First-principles data

crystal	symmetry	case	functional	work function [eV]
cubic perovskite NbO3Sr	Pm-3m	(110) surface, top layer SrNbO, then 2 O	r2SCAN	3.74
MnAl2	Cmcm	(010) surface, ending in Al over Mn	r2SCAN	4.44